First-principles data

## TaRh in P4/nmm
DFT-r2SCAN results
ρ: 14.71 g cm⁻³
average distance from each atom to its closest neighbor: 2.615 angstrom
lattice parameter along the a axis: 3.260 angstrom
length of lattice vector c: 6.029 angstrom
mean distance between the rhodium site and the 14 closest atoms: 2.932 angstrom

## Ru10CuPd in P-6m2
MACE-MPA-0 (machine-learned potential) results
cell volume per atom: 14 Å³/atom